With LAK with a full core hole on r2SCAN geometries, we obtain for an O atom (of a hydroxyl; neighbours Zn at 1.99 Å (which has 4 O), Zn at 2.13 Å (4 O), Zn at 2.16 Å (5 O); H at 0.987 Å; 0.99 Å from the defect) at interstitial H (charge +1; as a hydroxyl; nearest metals Zn at 2.3 Å, Zn at 2.5 Å, Zn at 2.5 Å, Zn at 2.6 Å and Ga at 2.8 Å) in amorphous multicomponent oxide with In, Ga and Zn cations in a mole ratio of 2:1:3 (1 eV broadening, energy scale calibrated to ZnO's measured peak) (remark: not checked against measurements; a learned potential made the glass) a peak cross-section of the O K-edge absorption (1st of 2 peaks) of 1.28 Mb and a peak cross-section of the O K-edge absorption (2nd of 2 peaks) of 1.19 Mb.